Simulation summary

## Ca2Mo3O8 (P63mc)
r2SCAN+U and HSE06 results
frequency of the most intense IR-active phonon: 383 cm-1
infrared intensity I_IR of the strongest IR-active phonon: 3841 km/mol
ΣI_IR: 12007 km/mol
highest polar LO phonon frequency: 671 cm-1